Simulation summary

| Crystal | Case | Functional | Result |
|---|---|---|---|
| second intermediate in Si–O bond cleavage of Si(OSiH3)F2-OSiH3 (SiO2 cluster model) by H3PO4 in water | 4 further explicit waters, etchant at 1 mol/L, associative path; at this point: adduct | B3LYP-D4/C-PCM | Si-O distance (bond to the leaving group) 1.864 Å |
| third transition state in the aqueous cleavage of the Si-O bond of SiF3-OAl(OH)3⁻ (a cluster model of a silicate of Al) by water (helped by H3PO4) | 3 further explicit waters, etchant at 1 mol/L, associative path; at this point: Si-O forms | B3LYP-D4/C-PCM | Si-O distance (bond to the leaving group) 1.773 Å; magnitude of the imaginary frequency 77 cm-1; Si-O distance (forming bond) 2.936 Å; angle between the forming bond and the bond to the leaving group 85 degrees |